Calculated properties

r2SCAN meta-GGA gives AlRhLi2 (#216) (remark: doubtful: two programs disagree under PBEsol) a real part of the complex refractive index at 193 nm of 1.133 and an extinction coefficient κ (λ = 193 nm) of 1.202.

r2SCAN meta-GGA predicts that Al3Pt4La (#12) (remark: doubtful: two programs disagree under PBEsol) has a real part of the complex refractive index at 193 nm of 1.760.

r2SCAN meta-GGA predicts that SnAg5 (#12) (remark: doubtful: two programs disagree under PBEsol) has a real part of the complex refractive index at 193 nm of 1.061.

DFT (PBEsol) gives a S dopant on a C site (S_C) in wurtzite silicon carbide (1 in every 18 substituted) (remark: doubtful) a real part of the complex refractive index at 193 nm of 3.355.

SCAN+rVV10 gives GaRhLi2 (#216) (remark: doubtful) a real part of the complex refractive index at 193 nm of 1.197.

MS0 predicts that Ga4Rh4Zr3HfMg4 (#215) has a real part of the complex refractive index at 193 nm of 1.262 and an extinction coefficient κ (λ = 193 nm) of 2.063.

r2SCAN meta-GGA gives Mo5Ta7W4 (#215) (remark: doubtful) a real part of the complex refractive index at 193 nm of 1.314.

r2SCAN meta-GGA predicts that Zr2CuAuIn2 (P-4m2) (remark: doubtful: two programs disagree under PBEsol) has a real part of the complex refractive index at 193 nm of 1.453.